Computed values

[DFT (PBE)] monoclinic Al2As3In4Sb3 in Cm: ΔE_f = -0.20 eV/atom
[rev-vdW-DF2] monoclinic ordered Sn0.5Ge0.5Sb2S1.5Te2.5 in Pm: ΔE_f = -0.19 eV/atom
[PBE+D3(BJ)] monoclinic zirconium(IV) bromide in P2/c: ΔE_f = -1.65 eV/atom; vs measured: ZrBr4 (Pa-3): formation enthalpy = -1.66 eV/atom (298 K)
[DFT (PBE)] orthorhombic AlAs2AuPt10 in Pmmm: ΔE_f = -0.28 eV/atom
[PET-OMAD-S+D3(BJ) (machine-learned potential)] BiSbTe3 in R3m, sheet, 1 layer: ΔE_f = -0.03 eV/atom
[DFT (r2SCAN)] Ga2AlAs3 in Pm: ΔE_f = -0.51 eV/atom
[MACE-MPA-0 (machine-learned potential)] monoclinic scandium orthotantalate in C2/m: ΔE_f = -3.36 eV/atom
[PET-OMAD-S (machine-learned potential)] monoclinic ordered In0.6Ga0.2Al0.2Sb in Pm: ΔE_f = -0.08 eV/atom